DFT results

With DFT-LDA, we obtain for orthorhombic Cu3Mg2PtZn6 (Imm2) (remark: doubtful: it includes the strain energy of another functional's geometry) an excess enthalpy over a mechanical mixture of P6/mmm MgPt2Zn3 and P6/mmm MgCu2Zn3 of -8.636 meV/atom.